DFT results

Task: estimate the HSE06 result for Zr<sub>3</sub>Ga<sub>5</sub> (Pmmm).
Answer: Debye temperature from elastic constants 398.3 K

Task: estimate the GGA-PBEsol result for Li4SrSb2 (R-3m).
Answer: Debye temperature from elastic constants 309.2 K

Q: What does Hartree-Fock give for Zn<sub>2</sub>Sb<sub>2</sub>O<sub>7</sub> (C2/m)?
A: The Debye temperature from elastic constants is 367.3 K.

Task: estimate the PET-MAD-S 1.6+D3(BJ) (machine-learned potential) result for MgZn<sub>2</sub>CdTe<sub>2</sub>Se<sub>2</sub> (Pm).
Answer: Debye temperature from elastic constants 213.7 K

Task: estimate the HSE06 result for Ca<sub>2</sub>LaY (P4mm).
Answer: Debye temperature from elastic constants 186.7 K

Q: What does GGA-PBEsol give for titanium tungsten molybdenum silicide (TiWMo2Si8) (Pmmm, #47)?
A: The Debye temperature from elastic constants is 695.5 K.

Task: estimate the MACE-MPA-0+D3(BJ) (machine-learned potential) result for CsRbLi<sub>2</sub>Mg<sub>2</sub>O<sub>4</sub> (Cm).
Answer: Debye temperature from elastic constants 305.2 K

Task: estimate the GGA-PBEsol result for NbPtZn (P-6m2).
Answer: Debye temperature from elastic constants 370.5 K

Q: What does LDA give for Sc<sub>2</sub>Se<sub>2</sub>Te (Immm)?
A: The Debye temperature from elastic constants is 294.7 K.

Task: estimate the GGA-PBEsol result for orthorhombic lead bromide.
Answer: Debye temperature from elastic constants 112.5 K

Q: What does PET-OMat-S (machine-learned potential) give for HfMoZrCN2 (Cmcm)?
A: The Debye temperature from elastic constants is 554.0 K.

Q: What does GGA-PBEsol give for TiTaN<sub>2</sub> (P-3m1)?
A: The Debye temperature from elastic constants is 689.2 K.

Q: What does GGA-PBEsol give for Nb<sub>4</sub>Rh<sub>4</sub>Ga<sub>2</sub>BiSb (I-4)?
A: The Debye temperature from elastic constants is 334.8 K.

Task: estimate the PET-OMat-S+D3(BJ) (machine-learned potential) result for GaAl<sub>4</sub>N<sub>5</sub> (Imm2).
Answer: Debye temperature from elastic constants 843.1 K

Q: What does GGA-PBEsol give for PtSn<sub>3</sub>S<sub>7</sub>Se (R3m)?
A: The Debye temperature from elastic constants is 268.5 K.

As measured, Sc (P63/mmc) has a Debye temperature of 345.3 K.
Q: What does GGA-PBEsol give for alpha-scandium?
A: The Debye temperature from elastic constants is 380.3 K.

Q: What does GGA-PBEsol give for ZnSnTeO6 (P312)?
A: The Debye temperature from elastic constants is 400.8 K.

Task: estimate the GGA-PBEsol result for PNO (I2<sub>1</sub>2<sub>1</sub>2<sub>1</sub>).
Answer: Debye temperature from elastic constants 622.4 K

Q: What does GGA-PBEsol give for Ca<sub>2</sub>MgNBi (P4/mmm)?
A: The Debye temperature from elastic constants is 378.4 K.

Q: What does GGA-PBEsol give for Ti<sub>3</sub>PtB<sub>4</sub> (Pmmm)?
A: The Debye temperature from elastic constants is 744.9 K.

Task: estimate the GGA-PBEsol result for NaAgTe (P4/nmm).
Answer: Debye temperature from elastic constants 171.3 K

Task: estimate the PET-OMAD-S (machine-learned potential) result for MgAg2SiS4 (Pmn21).
Answer: Debye temperature from elastic constants 250.5 K

Task: estimate the vdW-DF-cx result for Ir2InPb (P4/mmm).
Answer: Debye temperature from elastic constants 218.2 K

Task: estimate the PET-OMat-S (machine-learned potential) result for Na<sub>2</sub>AsPS<sub>4</sub> (P1).
Answer: Debye temperature from elastic constants 229.9 K

Q: What does GGA-PBEsol give for BaMgOPo (P6<sub>3</sub>mc)?
A: The Debye temperature from elastic constants is 202.1 K.

Q: What does HSE06 give for HfAl<sub>2</sub> (Cmmm)?
A: The Debye temperature from elastic constants is 433.4 K.

Q: What does MACE-MPA-0 (machine-learned potential) give for Ca<sub>4</sub>NPSe (Cmcm)?
A: The Debye temperature from elastic constants is 404.4 K.

Task: estimate the optPBE-vdW result for Be2ZnCdTe4 (Pm).
Answer: Debye temperature from elastic constants 235.4 K

Q: What does HSE06 give for TaW<sub>5</sub> (Cmmm)?
A: The Debye temperature from elastic constants is 362.9 K.

Task: estimate the GGA-PBEsol result for TiTa<sub>3</sub>Si<sub>2</sub> (Fmm2).
Answer: Debye temperature from elastic constants 439.9 K

Q: What does PBEsol+D3 give for Ag3SF (R3)?
A: The Debye temperature from elastic constants is 156.9 K.

Q: What does GGA-PBEsol give for Ti<sub>2</sub>MoPd<sub>3</sub>Ge<sub>3</sub> (Amm2)?
A: The Debye temperature from elastic constants is 397.4 K.